Calculated properties

Holes in SrSiF6 (space group R-3m) was studied in HSE06+SOC, where its S at carrier concentration 1e+18 cm⁻³ and T = 300 K equals 643 μV/K, its S at carrier concentration 1e+19 cm⁻³ and T = 300 K equals 445 μV/K, its S at carrier concentration 1e+20 cm⁻³ and T = 300 K equals 251 μV/K and its S at carrier concentration 1e+21 cm⁻³ and T = 300 K equals 91 μV/K.

Within DFT-r2SCAN, GaSbO4 (space group I41md) (at 600 K) is found to have a κ_lat (a axis) of 11 W/mK, a b-direction phonon thermal conductivity k_ph of 11 W/mK and a lattice thermal conductivity κ_l in the c direction of 13 W/mK.

Within r2SCAN+rVV10, defect chalcopyrite ZnGa2Te4 (600 K) is found to have a κ_lat (a axis) of 2.5 W/mK, a b-direction phonon thermal conductivity k_ph of 2.5 W/mK and a lattice thermal conductivity κ_l in the c direction of 2.8 W/mK.

Within r2SCAN+SOC, holes in BiAs2S4 (space group P1) (remark: The undoped crystal's own electrons and holes change the coefficient by 10 μV/K or more up to 10¹⁸ per cm³ at 900 K, and the second set's often at heavier doping and lower temperature too. Those values hang on the gap, and on giving electrons and holes the same relaxation time. r2SCAN usually makes a gap too narrow. HSE06 gives these bands a gap of 1.36 eV) is found to have a S at carrier concentration 1e+18 cm⁻³ and T = 300 K of 568 μV/K, a S at carrier concentration 1e+19 cm⁻³ and T = 300 K of 373 μV/K, a S at carrier concentration 1e+20 cm⁻³ and T = 300 K of 196 μV/K and a S at carrier concentration 1e+21 cm⁻³ and T = 300 K of 67 μV/K.